Calculated properties

Task: estimate the G0W0@ωB97X-D3(BJ)//ωB97X-D3(BJ) result for gaseous HOCH2CH2OH (name: ethylene glycol).
Answer: EB of occupied level 1 (numbered from the HOMO, degenerate levels grouped) 10.8 eV, EB of occupied level 2 (numbered from the HOMO, degenerate levels grouped) 11.4 eV, EB of occupied level 3 (numbered from the HOMO, degenerate levels grouped) 12.5 eV, EB of occupied level 4 (numbered from the HOMO, degenerate levels grouped) 13.3 eV, EB of occupied level 5 (numbered from the HOMO, degenerate levels grouped) 14.6 eV and EB of occupied level 6 (numbered from the HOMO, degenerate levels grouped) 15.2 eV

Task: estimate the G0W0@ωB97X-D3(BJ)//ωB97X-D3(BJ) result for gaseous SeMe(NEt2) (name: (diethylamido)(methyl)selenium).
Answer: EB of occupied level 1 (numbered from the HOMO, degenerate levels grouped) 8.3 eV, EB of occupied level 2 (numbered from the HOMO, degenerate levels grouped) 8.7 eV, EB of occupied level 3 (numbered from the HOMO, degenerate levels grouped) 11.0 eV, EB of occupied level 4 (numbered from the HOMO, degenerate levels grouped) 12.3 eV, EB of occupied level 5 (numbered from the HOMO, degenerate levels grouped) 12.3 eV and EB of occupied level 6 (numbered from the HOMO, degenerate levels grouped) 12.6 eV

Task: estimate the G0W0@ωB97X-D3(BJ)//ωB97X-D3(BJ) result for gaseous 1,4-C6H4F2 (name: 1,4-difluorobenzene).
Answer: EB of occupied level 1 (numbered from the HOMO, degenerate levels grouped) 9.3 eV, EB of occupied level 2 (numbered from the HOMO, degenerate levels grouped) 10.1 eV, EB of occupied level 3 (numbered from the HOMO, degenerate levels grouped) 12.9 eV, EB of occupied level 4 (numbered from the HOMO, degenerate levels grouped) 14.0 eV, EB of occupied level 5 (numbered from the HOMO, degenerate levels grouped) 14.8 eV and EB of occupied level 6 (numbered from the HOMO, degenerate levels grouped) 15.5 eV

Task: estimate the G0W0@ωB97X-D3(BJ)//ωB97X-D3(BJ) result for gaseous Mg(NH2) (name: amidomagnesium) (remark: not checked against measurements).
Answer: EB of occupied level 1 (numbered from the HOMO, degenerate levels grouped) 7.3 eV, EB of occupied level 2 (numbered from the HOMO, degenerate levels grouped) 8.6 eV, EB of occupied level 3 (numbered from the HOMO, degenerate levels grouped) 12.0 eV, EB of occupied level 4 (numbered from the HOMO, degenerate levels grouped) 12.3 eV, EB of occupied level 5 (numbered from the HOMO, degenerate levels grouped) 15.0 eV and EB of occupied level 6 (numbered from the HOMO, degenerate levels grouped) 24.7 eV

Q: What does G0W0@ωB97X-D3(BJ)//ωB97X-D3(BJ) give for gaseous GaCp (name: (cyclopentadienyl)gallium)?
A: The EB of occupied level 1 (numbered from the HOMO, degenerate levels grouped) is 8.9 eV.

Q: What does G0W0@ωB97X-D3(BJ)//ωB97X-D3(BJ) give for gaseous MoO2(OMe)2 (name: dimethoxodioxomolybdenum) (remark: not checked against measurements)?
A: The EB of occupied level 1 (numbered from the HOMO, degenerate levels grouped) is 11.1 eV, the EB of occupied level 2 (numbered from the HOMO, degenerate levels grouped) is 11.4 eV, the EB of occupied level 3 (numbered from the HOMO, degenerate levels grouped) is 11.7 eV, the EB of occupied level 4 (numbered from the HOMO, degenerate levels grouped) is 12.7 eV, the EB of occupied level 5 (numbered from the HOMO, degenerate levels grouped) is 13.4 eV and the EB of occupied level 6 (numbered from the HOMO, degenerate levels grouped) is 14.2 eV.

Task: estimate the G0W0@ωB97X-D3(BJ)//ωB97X-D3(BJ) result for gaseous SnCl3 (name: tin trichloride) (remark: not checked against measurements).
Answer: EB of occupied level 1 (numbered from the HOMO, degenerate levels grouped) 9.9 eV, EB of occupied level 2 (numbered from the HOMO, degenerate levels grouped) 12.1 eV, EB of occupied level 3 (numbered from the HOMO, degenerate levels grouped) 12.4 eV, EB of occupied level 4 (numbered from the HOMO, degenerate levels grouped) 12.8 eV, EB of occupied level 5 (numbered from the HOMO, degenerate levels grouped) 13.1 eV and EB of occupied level 6 (numbered from the HOMO, degenerate levels grouped) 13.6 eV

Q: What does G0W0@ωB97X-D3(BJ)//ωB97X-D3(BJ) give for gaseous BH2(NEtMe) (name: (ethylmethylamino)borane)?
A: The EB of occupied level 1 (numbered from the HOMO, degenerate levels grouped) is 9.8 eV, the EB of occupied level 2 (numbered from the HOMO, degenerate levels grouped) is 11.7 eV, the EB of occupied level 3 (numbered from the HOMO, degenerate levels grouped) is 12.6 eV, the EB of occupied level 4 (numbered from the HOMO, degenerate levels grouped) is 13.0 eV, the EB of occupied level 5 (numbered from the HOMO, degenerate levels grouped) is 13.5 eV and the EB of occupied level 6 (numbered from the HOMO, degenerate levels grouped) is 14.3 eV.

Task: estimate the G0W0@ωB97X-D3(BJ)//ωB97X-D3(BJ) result for gaseous GaH3(OMe2) (name: (dimethyl ether)trihydridogallium).
Answer: EB of occupied level 1 (numbered from the HOMO, degenerate levels grouped) 10.3 eV

Task: estimate the G0W0@ωB97X-D3(BJ)//ωB97X-D3(BJ) result for gaseous Ni(OH)(iPr-amd) (name: (N,N'-diisopropylacetamidinato)(hydroxo)nickel) (remark: not checked against measurements).
Answer: EB of occupied level 1 (numbered from the HOMO, degenerate levels grouped) 7.8 eV, EB of occupied level 2 (numbered from the HOMO, degenerate levels grouped) 8.9 eV, EB of occupied level 3 (numbered from the HOMO, degenerate levels grouped) 9.9 eV, EB of occupied level 4 (numbered from the HOMO, degenerate levels grouped) 10.0 eV, EB of occupied level 5 (numbered from the HOMO, degenerate levels grouped) 10.0 eV and EB of occupied level 6 (numbered from the HOMO, degenerate levels grouped) 10.1 eV

Task: estimate the G0W0@ωB97X-D3(BJ)//ωB97X-D3(BJ) result for gaseous Zn(CH2SiMe3)Cl (name: chloro(trimethylsilylmethyl)zinc).
Answer: EB of occupied level 1 (numbered from the HOMO, degenerate levels grouped) 10.1 eV

Q: What does G0W0@ωB97X-D3(BJ)//ωB97X-D3(BJ) give for gaseous MoCp2Me (name: bis(cyclopentadienyl)(methyl)molybdenum) (remark: not checked against measurements)?
A: The EB of occupied level 1 (numbered from the HOMO, degenerate levels grouped) is 5.8 eV, the EB of occupied level 2 (numbered from the HOMO, degenerate levels grouped) is 6.1 eV, the EB of occupied level 3 (numbered from the HOMO, degenerate levels grouped) is 6.4 eV, the EB of occupied level 4 (numbered from the HOMO, degenerate levels grouped) is 8.8 eV, the EB of occupied level 5 (numbered from the HOMO, degenerate levels grouped) is 9.0 eV and the EB of occupied level 6 (numbered from the HOMO, degenerate levels grouped) is 9.3 eV.

Q: What does G0W0@ωB97X-D3(BJ)//ωB97X-D3(BJ) give for gaseous HfF2Cl (name: chlorodifluorohafnium) (remark: not checked against measurements)?
A: The EB of occupied level 1 (numbered from the HOMO, degenerate levels grouped) is 8.2 eV, the EB of occupied level 2 (numbered from the HOMO, degenerate levels grouped) is 12.5 eV, the EB of occupied level 3 (numbered from the HOMO, degenerate levels grouped) is 13.4 eV, the EB of occupied level 4 (numbered from the HOMO, degenerate levels grouped) is 15.2 eV, the EB of occupied level 5 (numbered from the HOMO, degenerate levels grouped) is 15.6 eV and the EB of occupied level 6 (numbered from the HOMO, degenerate levels grouped) is 16.0 eV.

Task: estimate the G0W0@ωB97X-D3(BJ)//ωB97X-D3(BJ) result for gaseous InH2(OH2) (name: aquadihydridoindium) (remark: not checked against measurements).
Answer: EB of occupied level 1 (numbered from the HOMO, degenerate levels grouped) 7.0 eV, EB of occupied level 2 (numbered from the HOMO, degenerate levels grouped) 9.8 eV, EB of occupied level 3 (numbered from the HOMO, degenerate levels grouped) 10.3 eV, EB of occupied level 4 (numbered from the HOMO, degenerate levels grouped) 12.3 eV, EB of occupied level 5 (numbered from the HOMO, degenerate levels grouped) 12.8 eV and EB of occupied level 6 (numbered from the HOMO, degenerate levels grouped) 14.5 eV

Q: What does G0W0@ωB97X-D3(BJ)//ωB97X-D3(BJ) give for gaseous Si(NH2)(NMe2) (name: amido(dimethylamido)silicon)?
A: The EB of occupied level 1 (numbered from the HOMO, degenerate levels grouped) is 8.6 eV, the EB of occupied level 2 (numbered from the HOMO, degenerate levels grouped) is 8.9 eV, the EB of occupied level 3 (numbered from the HOMO, degenerate levels grouped) is 10.7 eV, the EB of occupied level 4 (numbered from the HOMO, degenerate levels grouped) is 12.8 eV, the EB of occupied level 5 (numbered from the HOMO, degenerate levels grouped) is 13.3 eV and the EB of occupied level 6 (numbered from the HOMO, degenerate levels grouped) is 14.0 eV.

Q: What does G0W0@ωB97X-D3(BJ)//ωB97X-D3(BJ) give for gaseous IrCl(CO)3 (name: tricarbonylchloroiridium) (remark: not checked against measurements)?
A: The EB of occupied level 1 (numbered from the HOMO, degenerate levels grouped) is 9.1 eV, the EB of occupied level 2 (numbered from the HOMO, degenerate levels grouped) is 9.4 eV, the EB of occupied level 3 (numbered from the HOMO, degenerate levels grouped) is 10.0 eV, the EB of occupied level 4 (numbered from the HOMO, degenerate levels grouped) is 10.4 eV, the EB of occupied level 5 (numbered from the HOMO, degenerate levels grouped) is 11.5 eV and the EB of occupied level 6 (numbered from the HOMO, degenerate levels grouped) is 12.0 eV.